First-principles data

Calculations on a (110)-oriented surface of Co3In2O8 (cobalt indium oxide) in C2/m (4.9-Å-thick slab) with DFT (PBEsol) yield a work function of 5.32 eV.